Calculated properties

[r2SCAN] ZrNb₂N₂ (space group P6₃/mmc, no. 194): theoretical band gap = 0.00 eV